DFT results

Q: What does r2SCAN give for Sm3IrO7 (space group Pm)?
A: The mean Bader atomic volume of samarium is 15.2 Å3, the mean Bader atomic volume of iridium is 11.4 Å3 and the mean Bader atomic volume of oxygen is 13.2 Å3.

Task: estimate the r2SCAN result for IrGa (space group P213).
Answer: mean Bader atomic volume of iridium 18.1 Å3 and mean Bader atomic volume of gallium 10.6 Å3

Q: What does r2SCAN give for Ca$_{20}$Ge$_{9}$Si$_{3}$O$_{44}$ (space group P1)?
A: The mean Bader atomic volume of calcium is 12.0 Å3, the mean Bader atomic volume of germanium is 8.1 Å3, the mean Bader atomic volume of silicon is 2.9 Å3 and the mean Bader atomic volume of oxygen is 15.9 Å3.

Task: estimate the r²SCAN+U result for NaNpGeO$_{5}$ (space group C2/c).
Answer: mean Bader atomic volume of sodium 9.5 Å3, mean Bader atomic volume of neptunium 15.1 Å3, mean Bader atomic volume of germanium 8.1 Å3 and mean Bader atomic volume of oxygen 16.8 Å3

Task: estimate the r2SCAN result for NaNbSe$_{2}$ (space group P6$_{3}$/mmc).
Answer: mean Bader atomic volume of sodium 9.1 Å3, mean Bader atomic volume of niobium 15.1 Å3 and mean Bader atomic volume of selenium 28.8 Å3

Q: What does r2SCAN give for La2Ir4Ge3As (space group P-4m2)?
A: The mean Bader atomic volume of lanthanum is 20.2 Å3, the mean Bader atomic volume of iridium is 21.7 Å3, the mean Bader atomic volume of germanium is 14.7 Å3 and the mean Bader atomic volume of arsenic is 16.0 Å3.

Task: estimate the r²SCAN+U result for Ag3HgVO4 (space group P1).
Answer: mean Bader atomic volume of silver 18.5 Å3, mean Bader atomic volume of mercury 21.4 Å3, mean Bader atomic volume of vanadium 7.4 Å3 and mean Bader atomic volume of oxygen 13.5 Å3

Task: estimate the r2SCAN result for Mg2AgZn6 (space group C2/m).
Answer: mean Bader atomic volume of magnesium 6.8 Å3, mean Bader atomic volume of silver 28.3 Å3 and mean Bader atomic volume of zinc 17.3 Å3

Q: What does r²SCAN+U give for Li$_{3}$Nb$_{2}$VO$_{6}$ (space group C2/m)?
A: The mean Bader atomic volume of lithium is 3.0 Å3, the mean Bader atomic volume of niobium is 10.9 Å3, the mean Bader atomic volume of vanadium is 7.8 Å3 and the mean Bader atomic volume of oxygen is 12.6 Å3.

Q: What does r2SCAN give for La$_{3}$Co$_{4}$Ni$_{2}$ (space group C2/m)?
A: The mean Bader atomic volume of lanthanum is 22.1 Å3, the mean Bader atomic volume of cobalt is 18.2 Å3 and the mean Bader atomic volume of nickel is 18.8 Å3.

Q: What does r²SCAN+U give for LiCaCu$_{2}$Cl$_{6}$ (space group P$\bar{1}$)?
A: The mean Bader atomic volume of lithium is 3.9 Å3, the mean Bader atomic volume of calcium is 13.1 Å3, the mean Bader atomic volume of copper is 14.1 Å3 and the mean Bader atomic volume of chlorine is 30.5 Å3.

Q: What does r2SCAN give for Mg$_{11}$Pd$_{4}$In$_{9}$ (space group Cmmm)?
A: The mean Bader atomic volume of magnesium is 6.9 Å3, the mean Bader atomic volume of palladium is 29.1 Å3 and the mean Bader atomic volume of indium is 33.1 Å3.